Calculations on the recoil ejection of ZrF from the surface of monoclinic ZrO2 (-111) slab, initially bare and then modified by exchanging O for 2 F (6.8 per nm²) (14.21 eV recoil along the outward surface normal applied to ZrF as a unit, bridging ligands included, 4 Zr-O, 3 Zr-F and 1 F-Zr surface bonds, Zr 2.95 Å beneath the topmost atom, 1.33 nm² supercell, T = 0 K, single MD trajectory, fragment taken as the kicked atoms with any ligands carried along, less any that detached) with r2SCAN molecular dynamics (remark: may be off, as the trajectory didn't conserve energy well) yield a KE_⊥ of the departing fragment at 10.39 fs of 12.40 eV, a KE_⊥ of the departing fragment at 22.52 fs of 9.33 eV, a KE_⊥ of the departing fragment at 36.25 fs of 6.94 eV, a KE_⊥ of the departing fragment at 50.49 fs of 5.50 eV, a KE_⊥ of the departing fragment at 67.66 fs of 4.54 eV and a KE_⊥ of the departing fragment at 86.18 fs of 3.52 eV.